Computed values

[B3LYP-D4/C-PCM with 12 explicit outer waters] [Zn(P2O7)(H2O)4]²⁻(aq), octahedral, singlet, ligand bound by 2 phosphoryl O; ligand, in any protonation state: pyrophosphate: mean bond length from Zn to the ligand's phosphoryl O = 2.074 Å, mean bond length from Zn to water = 2.171 Å, number of hydrogen bonds donated to the outer waters = 4, number of hydrogen bonds accepted from the outer waters = 11